First-principles data

TaV$_{2}$N$_{3}$ (Cm, no. 8) by r2SCAN meta-GGA => atomic volume 9.4 Å³/atom
Mg$_{2}$TiSiO$_{6}$ (R$\bar{3}$, no. 148), R$\bar{3}$-ordered, unlike-pair fraction 100% by SevenNet-0 (machine-learned potential) => atomic volume 9.8 Å³/atom
MnS (R$\bar{3}$m, no. 166), biaxially strained by +1.6% in the (0001) plane by RPBE => calculated band-gap energy 0.75 eV
Pb$_{2}$Sn$_{3}$C$_{5}$ (C2, no. 5) by GGA-PBEsol (remark: doubtful: the gap is so narrow that the bands may be crossed or inverted) => calculated E$_{g}$^dir 0.039 eV